DFT results

With r2SCAN, corrected for spin-orbit coupling, we obtain for HgCdSBr [Cmmm, no. 65] an energy of formation of -0.4 eV/atom.
Calculations on intermetallic RuIn$_{3}$ [P4$_{2}$/mnm, no. 136] with PBE0 yield an energy of formation of -0.3 eV/atom.
Experimentally, NiFe2O4 (Fd-3m) has a formation enthalpy of -1084 kJ/mol (298 K). With PBEsol, we obtain for inverse spinel NiFe$_{2}$O$_{4}$ [Imma, no. 74] an energy of formation of -1.2 eV/atom.
As measured, LiN3 (C2/m) has a formation enthalpy of 10.8 kJ/mol, or 0.028 eV/atom (298 K). Calculations on lithium nitride (LiN$_{3}$) [C2/m, no. 12] with r2SCAN+rVV10 yield an energy of formation of -0.2 eV/atom.